DFT-r2SCAN predicts that InGa3As4 [P-43m] (on the lattice of Al3InAs4) has an avg. NN distance rNN of 2.488 Å and an average Ga-site bond length (4 nearest neighbors) of 2.472 Å.